Calculated properties

1. Ru2NiAgAl6 (space group Amm2), neutral Ni on the Ru site (NiRu) (next to 9 Al, 1 Ni and 4 Ru), relative to the pure elements, supercell of 30 atoms: optB86b-vdW (remark: doubtful: it includes the strain energy of another functional's geometry) ΔEf 0.95 eV
2. Mo3VS6Se2 (space group Cm), neutral S vacancy (site 6 of 6), 24-atom cell, from the pure elements: r2SCAN meta-GGA (remark: doubtful: it includes the strain energy of another functional's geometry) ΔEf 2.77 eV
3. Mn4AlGe (space group Pmc21), neutral Mn on the Al site (MnAl), periodic cell with 24 atoms: optB86b-vdW mean density of states in a window of roughly ±0.4 eV centred on EF 1.168 states/eV per atom, spin polarization near EF -3.84 %, net spin magnetisation per cell 41.73 μ_B, maximum local spin moment 2.621 μ_B
4. SrZn2Al5 (space group Immm): WC mean density of states in a window of roughly ±0.2 eV centred on EF 0.267 states/eV per atom
5. Heusler MnCo2Si, substitutional Ta impurity at the Co site (TaCo), 1 out of 16: DFT (PBEsol) mean density of states in a window of roughly ±0.4 eV centred on EF 0.443 states/eV per atom, net spin magnetisation per cell 36.01 μ_B, maximum local spin moment 2.885 μ_B
6. Sr2SnS3 (001) (space group C2/c), 15.9 Å thick layer: r²SCAN+rVV10 VBM depth below vacuum 3.68 eV
7. SrPb2Sn3Se9 (space group C2): HSE06 hybrid DFT calculated band gap Eg 0.00 eV
8. NbCoAs (010) (space group Pnma), 3.7 Å thick layer: DFT (PBEsol) work function 4.38 eV
9. TiNbSi2As2 (space group P4mm), Mn substituting for Ti, 1 in 4: OFR2 (remark: doubtful: it includes the strain energy of another functional's geometry) energy of substitution 2.04 eV
10. RuIrO4 (space group Cmmm), neutral O self-interstitial (O_i), periodic cell with 24 atoms: DFT (PBEsol) mean density of states in a window of roughly ±0.4 eV centred on EF 0.524 states/eV per atom
11. Li5CuO4 (space group C2/m), (100) surface, 4.5 Å film: HSE06 hybrid DFT CBM depth below vacuum 3.88 eV
12. Rb2ZrCl2I4 (space group C2/m), substitutional Nb impurity at the Zr site (NbZr), 1 out of 4: DFT (PBEsol) energy of substitution 2.71 eV
13. HfSnS2Te2 (space group P3m1): HISS mean density of states in a window of roughly ±0.4 eV centred on EF 0.228 states/eV per atom
14. Co3Cu4 (100) (space group I4mm), 5.0 Å thick layer: r2SCAN meta-GGA maximum local spin moment 2.066 μ_B
15. Hf3Nb2C3N2 (space group I4/mmm): HSE06 hybrid DFT calculated band gap Eg 0.00 eV
16. AuCuSn2 (10-10) (space group P-3m1), 3.7 Å thick layer: HSE06 hybrid DFT work function 4.42 eV
17. Hf2Ti3CN4 (space group I4mm): PET-MAD-S 1.6 (machine-learned potential) stiffness matrix element C44 122.3 GPa, νH 0.233
18. In4PAs2Sb (100) (space group I-42m), 12.3 Å thick layer: HSE06 hybrid DFT (remark: doubtful: it includes the strain energy of another functional's geometry) specific surface energy 0.95 J/m2
19. Cd2OS (space group P3m1): r2SCAN meta-GGA lattice parameter a 3.858 Å, unit-cell edge length c 6.356 Å
20. Y2ScTe2 (100) (space group P4/mbm), 12.0 Å thick layer: HSE06 hybrid DFT calculated band gap Eg 0.00 eV
21. LaTa2Ir2 (space group I4/mmm), neutral Ir on the Ta site (IrTa), periodic cell with 25 atoms: DFT (PBEsol) mean density of states in a window of roughly ±0.4 eV centred on EF 0.692 states/eV per atom
22. Hf4CN3 (space group C2/m), neutral vacancy on the C sublattice (VC), periodic cell with 48 atoms: vdW-DF3-opt2 mean density of states in a window of roughly ±0.4 eV centred on EF 0.284 states/eV per atom
23. Pt4InP (space group P4/mmm), neutral vacancy on the Pt sublattice (VPt), relative to the pure elements, supercell of 24 atoms: DFT-LDA (remark: doubtful: it includes the strain energy of another functional's geometry) ΔEf 1.40 eV
24. niobium pentoxide (space group P-1), substitutional Al impurity at the Nb site (AlNb), 1 out of 8: HSE06 hybrid DFT (remark: doubtful: it includes the strain energy of another functional's geometry) energy of substitution 4.61 eV